[HLE16] βII-Li2MnSiO4, neutral O vacancy (site 1 of 3), 32-site supercell: total magnetic moment per cell = 20 μ_B, maximum site-projected spin moment = 4.634 μ_B
[PBEsol] Pa3As4 (I-43d), P substituting for As, 1 in 16: energy of substitution = -0.38 eV
[HSE06] GaPO2S2 (P1), Sb substituting for P, 1 of 6 replaced: calculated max. energy gap near EF = 3.392 eV, calculated electronic gap between occupied and empty levels = 3.392 eV
[optPBE-vdW] In3PSb2 (Cm), (010) surface, 13.4 Å film: EA = 4.28 eV
[PBEsol] Ga4Al2P3Sb3 (P3m1), In substituting for Ga (site 4 of 4), 1 in 12: energy of substitution = 0.02 eV
[r2SCAN] Ta4Mo2C5 (C2): D(E) averaged from about 0.4 eV below to about 0.4 eV above EF = 0.374 states/eV per atom, ΔE_mix vs. C2/m Mo6C5 and C2/m Ta6C5 = -14.55 meV atom⁻¹
[PBEsol] Ti4TaAl5 (P4/mmm), (110) surface, 4.0 Å film: D(E) averaged from about 0.2 eV below to about 0.2 eV above EF = 1.750 states/eV per atom
[HISS] Zr10Ga3Sb3 (P-62m), neutral Zr vacancy (8-fold site), 32-site supercell: D(E) averaged from about 0.4 eV below to about 0.4 eV above EF = 0.443 states/eV per atom